Task: estimate the DD-r²SCANH result for ZrAuGa [F-43m].
Answer: computed band gap 1.00 eV

Q: What does DFT-HSE06 give for a neutral missing aluminum atom (3-fold site) in Sr$_{5}$InAl$_{8}$ [R-3m, #166] (28-atom cell)?
A: The density of states within about 0.4 eV of the Fermi level is 0.398 states/eV per atom.